Simulation summary

Formula  Symmetry  Case  Functional  Ionization energy [eV]
monoclinic Mg2N3Ta(010) surface  C2/m  9.2 Å thick layer  r2SCAN meta-GGA  4.68